Formula & Case & Theory & Net spin on all the C atoms [electrons] & Net spin on all the S atoms [electrons] & Net spin on all the Si atoms [electrons] \\
\hline
4H-SiC & (V_Si–S_C) defect complex, 4H, charge 0, S = 1, hh configuration (C and Si both on hexagonal sites), approximately Cs symmetry & PBEsol on HSE06 geometries & 1.82 & 0.03 & 0.15 \\